formula  functional  breaking C-H bond distance at the TS [Å]  TS H···O distance (bond formation) [Å]  TS imaginary mode frequency with a frozen slab (absolute value) [cm⁻¹]  Bader charge on the adsorbate in the transition state (net) [e]  ΔE_ZPE‡ for the forward reaction [eV]
CH2CH(CH2)O* + O* → CH2CH(CH)O* + OH* on Rh(100)  rev-vdW-DF2  1.43  1.22  1524  -1.19  -0.15